Crystal  Case  Functional  Remark  Result
substitutional Al at the Ni site 0.5 Å below the Ni/Si-terminated NiSi(111) surface  unit cell with b < a < c  rev-vdW-DF2  -  Al height above the topmost atoms of the clean surface -0.39 Å; displacement Δr of Al from its nominal lattice site 0.27 Å; closest aluminum–nickel contact distance 2.47 Å; closest aluminum–silicon contact distance 2.55 Å; net charge on aluminum (Bader partitioning) 1.44 e; maximal displacement magnitude among host atoms 1.19 Å
one aluminum atom incorporated on the tungsten sublattice of tetragonal WSi₂ at 5.1 Å below the silicon-terminated (112) face  -  rev-vdW-DF2  -  Al height above the topmost atoms of the clean surface -5.06 Å; displacement Δr of Al from its nominal lattice site 0.05 Å; closest aluminum–silicon contact distance 2.67 Å; closest aluminum–tungsten contact distance 3.15 Å; net charge on aluminum (Bader partitioning) 1.75 e; maximal displacement magnitude among host atoms 0.14 Å
Al in place of one Si atom 4.5 Å below the Si-terminated IrSi(011) surface  axes b < a < c  rev-vdW-DF2  -  Al height above the topmost atoms of the clean surface -4.49 Å; displacement Δr of Al from its nominal lattice site 0.03 Å; closest aluminum–iridium contact distance 2.47 Å; closest aluminum–silicon contact distance 2.72 Å; net charge on aluminum (Bader partitioning) 2.02 e; maximal displacement magnitude among host atoms 0.10 Å
Al in place of one Mo atom 1.5 Å below the Si-terminated Mo3Si(110) surface  -  rev-vdW-DF2  -  Al height above the topmost atoms of the clean surface -1.31 Å; displacement Δr of Al from its nominal lattice site 0.22 Å; closest aluminum–molybdenum contact distance 2.47 Å; closest aluminum–silicon contact distance 2.57 Å; net charge on aluminum (Bader partitioning) 1.64 e; maximal displacement magnitude among host atoms 0.07 Å
Al_Cu in the outermost atomic layer of Cu(110)  -  rev-vdW-DF2  -  Al height above the topmost atoms of the clean surface 0.10 Å; displacement Δr of Al from its nominal lattice site 0.10 Å; closest aluminum–copper contact distance 2.53 Å; net charge on aluminum (Bader partitioning) 1.08 e; maximal displacement magnitude among host atoms 0.03 Å
Al in place of one Si atom 5.4 Å below the Si-terminated C49-TiSi2(021) surface  axes a < c < b  rev-vdW-DF2  the real surface would probably be partly covered by its own adatoms  Al height above the topmost atoms of the clean surface -5.52 Å; displacement Δr of Al from its nominal lattice site 0.23 Å; closest aluminum–silicon contact distance 2.46 Å; closest aluminum–titanium contact distance 2.61 Å; net charge on aluminum (Bader partitioning) 0.64 e; maximal displacement magnitude among host atoms 0.12 Å
substitutional Al at the Co site 1.9 Å below the Co/Si-terminated CoSi₂(110) surface  -  rev-vdW-DF2  metastable, as the impurity lies lower away from the site  Al height above the topmost atoms of the clean surface -1.73 Å; displacement Δr of Al from its nominal lattice site 0.20 Å; closest aluminum–silicon contact distance 2.52 Å; net charge on aluminum (Bader partitioning) 1.57 e; maximal displacement magnitude among host atoms 0.44 Å
substitutional Al at a lattice site 2.2 Å below the stepped Ir(211) surface  -  rev-vdW-DF2  -  Al height above the topmost atoms of the clean surface -2.27 Å; displacement Δr of Al from its nominal lattice site 0.04 Å; closest aluminum–iridium contact distance 2.58 Å; net charge on aluminum (Bader partitioning) 2.16 e; maximal displacement magnitude among host atoms 0.08 Å